DFT results

Calculations on Fe₁₄ZnGe in Cmmm, #65 with r2SCAN yield a mean Bader atomic volume of iron of 11.7 Å3, a mean Bader atomic volume of zinc of 12.0 Å3 and a mean Bader atomic volume of germanium of 14.9 Å3.

With r2SCAN, we obtain for Pd₇SbP₂ in I4/mmm, #139 a mean Bader atomic volume of palladium of 16.1 Å3, a mean Bader atomic volume of antimony of 18.2 Å3 and a mean Bader atomic volume of phosphorus of 12.9 Å3.

Calculations on K₄VF₆ in R3̄c, #167 with r²SCAN+U yield a mean Bader atomic volume of potassium of 19.1 Å3, a mean Bader atomic volume of vanadium of 9.9 Å3 and a mean Bader atomic volume of fluorine of 15.9 Å3.

With r²SCAN+rVV10, we obtain for SrAgCl₄ in Pmmn, #59 a mean Bader atomic volume of silver of 19.2 Å3, a mean Bader atomic volume of strontium of 18.5 Å3 and a mean Bader atomic volume of chlorine of 29.1 Å3.